formula & space group & functional & result \\
\hline
BaAlPbH & P3m1, no. 156 & r²SCAN+rVV10 & pressure derivative of the band gap 110 meV/GPa; calculated band-gap deformation potential dE_g/d ln V -4.32 eV; calculated direct-gap volume deformation potential a_V -4.32 eV; inverse volume compressibility 39.1 GPa \\
La2NiZn7 & P-4m2 & r2SCAN & real part ε_1 of the complex permittivity for 633 nm light -7.1; imaginary permittivity ε″ at 633 nm 15 \\
CsTlGeO2Se & P-1, no. 2 & r²SCAN+rVV10 & V/N 24.9 A^3/atom \\
Rb3CrNp3Se8 & R-3m, no. 166 & r²SCAN+rVV10 & absolute local spin moment on Cr including SOC 3.21 Bohr magnetons; absolute local spin moment on Np including SOC 3.34 Bohr magnetons; total spin magnetic moment with spin-orbit coupling 13.61 μB per formula unit \\